DFT results

- Zr$_{2}$PO [R-3m], at 7.5 GPa: DFT (LDA) calculated band gap 0.00 eV
- Sn2Ge2SeTe3 [Cm], +0.75% uniaxial strain along [001]: GLLB-SC calculated band gap 0.43 eV
- ScTaPd$_{2}$Ga$_{2}$ [Pmc2$_{1}$]: MACE-MPA-0 (machine-learned potential) (remark: without LO-TO splitting) highest zone-center phonon 247 cm⁻¹
- HfZr3Se8 [P-3m1], +1.6% biaxial strain in the (0001) plane, other dimensions held: PET-OMat-S+D3(BJ) (machine-learned potential) lowest optical phonon at the zone centre (negative if imaginary) 61.13 cm⁻¹
- cadmium metastannate (CdSnO$_{3}$) [C2/m], +2.4% biaxial strain in the (100) plane: MACE-MPA-0 (machine-learned potential) energy relative to the unstrained cell 5.957 meV/atom, mean in-plane stress, positive in tension 2.641 GPa
- PbZnSSe [P3m1], -1.5% uniaxial strain along [1-100]: PBE0@PBE (remark: doubtful: the step to a band edge, which was taken from another method's bands, may not hold here) calculated smallest direct gap 1.254 eV
- ordered Si$_{0.5}$Sn$_{0.5}$ [R-3m], +2% biaxial strain in the (11-20) plane, other dimensions held: DFT-PBE (remark: without LO-TO splitting) highest zone-center phonon 409 cm⁻¹
- HfNbCN [P3m1]: PET-OMAD-S (machine-learned potential) lowest optical phonon at the zone centre (negative if imaginary) 155.8 cm⁻¹